Simulation summary

Compound & Symmetry & System & Functional & Remark & Result \\
\hline
Y$_2$Pt & #62 & structure optimized with r2SCAN, axes chosen so that c > a > b & r2SCAN meta-GGA & - & specific Sharvin conductance, (001) plane 0.338 ×10¹⁵ S/m²; specific Sharvin conductance, (100) plane 0.253 ×10¹⁵ S/m²; specific Sharvin conductance, (010) plane 0.446 ×10¹⁵ S/m²; specific Sharvin conductance, (110) plane 0.398 ×10¹⁵ S/m²; specific Sharvin conductance, (101) plane 0.288 ×10¹⁵ S/m²; specific Sharvin conductance, (011) plane 0.424 ×10¹⁵ S/m² \\
LaGa$_2$ & #191 & geometry optimized at the r²SCAN level & r2SCAN meta-GGA & the lattice has imaginary phonons at 295 K in one or more functionals & specific Sharvin conductance, (0001) plane 0.325 ×10¹⁵ S/m²; specific Sharvin conductance, (10$\bar{1}$0) plane 0.426 ×10¹⁵ S/m²; specific Sharvin conductance, (11$\bar{2}$0) plane 0.425 ×10¹⁵ S/m²; specific Sharvin conductance, (10$\bar{1}$1) plane 0.401 ×10¹⁵ S/m² \\